{"compound": "initially bare 4H-SiC(11-20), after adsorbing 11.2 HCl per nm²", "system": "removal of one surface atom as SiCl4(g), 1.07 nm² cell", "method": "r2SCAN+rVV10", "remark": "not checked against measurements; a rebuilt layer, which a real surface needn't reach; an upper bound", "lowest-energy removal cost among the sites examined, any ligands taken off the surface [eV]": 2.38}
{"compound": "(0001)-oriented GaN with OH (θ = 0.75) and H2O (θ = 0.25) on separate top Ga atoms, after Br-for-OH substitution at an areal density of 5.7 × 10¹⁴ cm⁻²", "system": "removal of one surface atom as GaBr3(g), 1.05 nm² slab cell", "method": "r2SCAN+rVV10", "remark": "not checked against measurements; a rebuilt layer, which a real surface needn't reach; an upper bound; the polar slab has an unscreened field; the starting surface has a lower form", "lowest-energy removal cost among the sites examined, any ligands taken off the surface [eV]": 5.97}